GGA-PBEsol gives HfRuCoP2 (I-4m2) (remark: without LO-TO splitting) a highest zone-center phonon frequency of 543 cm⁻¹. r²SCAN predicts that LuCoPO (P4/nmm) (+1.5% biaxial strain in (001), no Poisson relaxation) has a net magnetic moment of 0.13 μB per atom. r²SCAN predicts that PtAg5 (P-62m) has a resistivity at 300 K of 2.8 μΩ cm. r2SCAN+SOC predicts that Pt3Zn2Sb (P-3m1) (at the lattice parameters of Rh3Zn2Sb) has a density of states within about 0.2 eV of the Fermi level of 0.340 states/eV per atom.